Simulation summary

r2SCAN+rVV10 gives a Si dangling bond (backed by three O) near the interface of SiO2 on Si(001) (model 2) (2.6 Å into the amorphous SiO2 from interface 1, total charge 0, reaction: Si• + H2 → Si-H + H) (remark: one path at one site in one model; the reactants have a lower arrangement; the products have a lower arrangement; the same calculation in HSE06 missed its lab check) a reaction energy (negative = exothermic) of 0.17 eV.